the gas-phase dissociative electron attachment e⁻ + ScH(OiPr)2 → Sc(OiPr)2 + H⁻ was studied in ωB97M-V//ωB97X-D3(BJ) (remark: not checked against measurements), where its thermochemical threshold at 0 K equals 2.36 eV.
Within CCSD(T)//ωB97X-D3(BJ), the gas-phase ion-pair formation e⁻ + LaEt2(NH2) → LaEt2⁺ + NH2⁻ + e⁻ (remark: not checked against measurements) is found to have a thermochemical threshold at 0 K of 8.00 eV.
the gas-phase dissociative ionization e⁻ + PH(NEt2)2 → P(NEt2)2⁺ + H + 2 e⁻ was studied in ωB97M-V//ωB97X-D3(BJ) (remark: not checked against measurements), where its thermochemical threshold at 0 K equals 8.41 eV.
the gas-phase dissociative electron attachment e⁻ + AlMe2(NC4H8) → AlMe2 + NC4H8⁻ (ligand: pyrrolidino) was studied in ωB97M-V//ωB97X-D3(BJ) (remark: not checked against measurements), where its thermochemical threshold at 0 K equals 3.61 eV.
the F⁻/NbF5(py) DEA channel (gas phase, NbF4(py) as the neutral fragment) (py: pyridine) was studied in PBE0-D3(BJ)//ωB97X-D3(BJ) (remark: not checked against measurements), where its thermochemical threshold at 0 K equals 2.03 eV.
Within r2SCAN-D4//ωB97X-D3(BJ), the gas-phase ion-pair formation e⁻ + GeCl3(NiPr2) → GeCl3⁻ + NiPr2⁺ (rearranged) + e⁻ (remark: not checked against measurements) is found to have a thermochemical threshold at 0 K of 3.71 eV.
Within B2GP-PLYP-D3(BJ)//ωB97X-D3(BJ), the gas-phase dissociative ionization e⁻ + Mn(EtCp)(OH) → Mn(EtCp)⁺ + OH + 2 e⁻ (remark: not checked against measurements) is found to have a thermochemical threshold at 0 K of 10.75 eV.
Within CCSD(T)//ωB97X-D3(BJ), the gas-phase dissociative electron attachment e⁻ + SbMe2(OiPr) → SbMe2⁻ + OiPr (remark: not checked against measurements) is found to have a thermochemical threshold at 0 K of 2.25 eV.
Within ωB97M-V//ωB97X-D3(BJ), the gas-phase dissociative electron attachment e⁻ + InCl2(hmds) → InCl(hmds) + Cl⁻ (hmds: bis(trimethylsilyl)amido) (remark: not checked against measurements) is found to have a thermochemical threshold at 0 K of 0.32 eV.
Within CCSD(T)//ωB97X-D3(BJ), dissociative electron ionisation of an isolated TiCl4(OH2) molecule into TiCl3(OH2)⁺, atomic chlorine and 2 outgoing electrons (remark: not checked against measurements; some of this molecule's thresholds have a large triples correction) is found to have a thermochemical threshold at 0 K of 10.80 eV.
the gas-phase dissociative ionization e⁻ + ZnMe2(SMe2) → ZnMe(SMe2)⁺ + CH3 + 2 e⁻ was studied in CCSD(T)//ωB97X-D3(BJ) (remark: not checked against measurements), where its thermochemical threshold at 0 K equals 8.18 eV.
Within CCSD(T)//ωB97X-D3(BJ), the gas-phase ion-pair formation e⁻ + P(SMe)3 → P(SMe)2⁺ + SMe⁻ + e⁻ (remark: not checked against measurements) is found to have a thermochemical threshold at 0 K of 7.55 eV.
the gas-phase ion-pair formation e⁻ + BMe2Ph → BMePh⁺ + CH3⁻ + e⁻ was studied in PBE0-D3(BJ)//ωB97X-D3(BJ) (remark: not checked against measurements), where its thermochemical threshold at 0 K equals 10.13 eV.
Within r2SCAN-D4//ωB97X-D3(BJ), the gas-phase ion-pair formation e⁻ + Cr(CO)4(NCMe) → Cr(CO)4⁻ + MeCN⁺ + e⁻ (NCMe: acetonitrile) (remark: not checked against measurements) is found to have a thermochemical threshold at 0 K of 11.19 eV.
the gas-phase dissociative electron attachment e⁻ + B(NH2)(NHtBu)2 → B(NHtBu)2 + NH2⁻ was studied in ωB97M-V//ωB97X-D3(BJ) (remark: not checked against measurements), where its thermochemical threshold at 0 K equals 4.60 eV.
Within ωB97M-V//ωB97X-D3(BJ), the gas-phase ion-pair formation e⁻ + W(CO)4(PMe3) → W(CO)4⁻ + PMe3⁺ + e⁻ (remark: not checked against measurements) is found to have a thermochemical threshold at 0 K of 8.10 eV.
the gas-phase ion-pair formation e⁻ + NbO(OH)(OiPr)2 → NbO(OiPr)2⁺ + OH⁻ + e⁻ was studied in r2SCAN-D4//ωB97X-D3(BJ) (remark: not checked against measurements), where its thermochemical threshold at 0 K equals 10.20 eV.
Within r2SCAN-D4//ωB97X-D3(BJ), the gas-phase dissociative ionization e⁻ + Ti(NMe2)3 → Ti(NMe2)2 + NMe2⁺ (rearranged) + 2 e⁻ (remark: not checked against measurements) is found to have a thermochemical threshold at 0 K of 9.40 eV.
the gas-phase dissociative ionization e⁻ + SiEt(OMe)3 → Si(OMe)3 + C2H5⁺ + 2 e⁻ was studied in CCSD(T)//ωB97X-D3(BJ) (remark: not checked against measurements), where its thermochemical threshold at 0 K equals 12.09 eV.
Within CCSD(T)//ωB97X-D3(BJ), gas-phase SnCl3⁺ production via e⁻ + SnCl3(NCO) → SnCl3⁺ + NCO + 2e⁻ (remark: not checked against measurements) is found to have a thermochemical threshold at 0 K of 12.25 eV.
Within ωB97M-V//ωB97X-D3(BJ), the gas-phase dissociative ionization e⁻ + GeH(NMe2) → GeH + NMe2⁺ (rearranged) + 2 e⁻ (remark: not checked against measurements) is found to have a thermochemical threshold at 0 K of 9.02 eV.
Within ωB97M-V//ωB97X-D3(BJ), the gas-phase dissociative ionization e⁻ + ScCp2H → ScCp2 + H⁺ + 2 e⁻ (remark: not checked against measurements) is found to have a thermochemical threshold at 0 K of 16.31 eV.
Within CCSD(T)//ωB97X-D3(BJ), the gas-phase ion-pair formation e⁻ + IrCp(CO) → Ir(CO)⁺ + Cp⁻ + e⁻ (remark: not checked against measurements; a ground state's spin is unsure) is found to have a thermochemical threshold at 0 K of 10.05 eV.
the gas-phase ion-pair formation e⁻ + BH(iPr)2 → B(iPr)2⁺ + H⁻ + e⁻ was studied in B2GP-PLYP-D3(BJ)//ωB97X-D3(BJ) (remark: not checked against measurements), where its thermochemical threshold at 0 K equals 9.49 eV.